Zr3MoRu2Si3 (Amm2), (010) surface, 11.8 Å film; DFT-PBEsol; near-Fermi-level density of states (DOS, window half-width ≈ 0.2 eV) 0.641 states/eV per atom